compound	system	functional	remark	result
bare monoclinic HfO2(001)	Cl atom (bonded to Al, and to 2 Hf of the surface; Cl-Al 2.26 Å, Cl-surface Hf 2.63 to 3.06 Å) of intact adsorbed AlCl3, coverage 0.95 per nm²	r2SCAN ΔSCF on r2SCAN+rVV10 geometries	not checked against measurements; the surface is metastable, as it has a lower form; at best metastable, as a reacted form is lower	Cl 2p3/2 XPS chemical shift referenced to the Cl atom bonded to Al in the free AlCl3 molecule -1.96 eV; initial-state contribution to the Cl 2p3/2 core-level shift relative to Cl bonded to Al in gas-phase AlCl3 -0.33 eV; final-state contribution to the Cl 2p3/2 core-level shift relative to Cl bonded to Al in gas-phase AlCl3 -1.63 eV
amorphous SiO2 with 2.1 OSiMe3 and 2.1 OH per nm²	Cl atom (bonded to Si of the surface) of reacted BCl3 (split into CH3BCl2 (with CH3 from the slab, with no bond to the surface) and Cl (on Si)), coverage 0.69 per nm²	r2SCAN ΔSCF on r2SCAN+rVV10 geometries	not checked against measurements; one small patch, and a learned potential made the glass; the surface is metastable, as it has a lower form; other products may be lower	Cl 2p3/2 XPS chemical shift referenced to the Cl atom bonded to B in the free BCl3 molecule -2.29 eV; initial-state contribution to the Cl 2p3/2 core-level shift relative to Cl bonded to B in gas-phase BCl3 -1.34 eV; final-state contribution to the Cl 2p3/2 core-level shift relative to Cl bonded to B in gas-phase BCl3 -0.95 eV
hydroxyl-terminated α-Al2O3(0001) at a bridging OH coverage of 15.3 nm⁻²	Cl atom (bonded to Al; accepting an H bond from O; Cl-Al 2.15 Å; one of 2 alike) of intact adsorbed Al2Cl6, coverage 0.73 per nm²	r2SCAN ΔSCF on r2SCAN+rVV10 geometries	not checked against measurements; partly dissociated, with a bond stretched by over 18%	Cl 2p3/2 XPS chemical shift referenced to the Cl atom bonded to Al in the free Al2Cl6 molecule -3.41 eV; initial-state contribution to the Cl 2p3/2 core-level shift relative to Cl bonded to Al in gas-phase Al2Cl6 -2.48 eV; final-state contribution to the Cl 2p3/2 core-level shift relative to Cl bonded to Al in gas-phase Al2Cl6 -0.93 eV
hydroxylated MgO(111) substrate with 13.1 × 10¹⁴ bridging OH groups/cm²	Cl atom (bonded to B; accepting 2 H bonds from O; one of 3 alike) of intact adsorbed BCl3, coverage 1.09 per nm²	PBEsol ΔSCF on r2SCAN+rVV10 geometries	not checked against measurements; a bond of the surface opens	Cl 2p3/2 XPS chemical shift referenced to the Cl atom bonded to B in the free BCl3 molecule -5.08 eV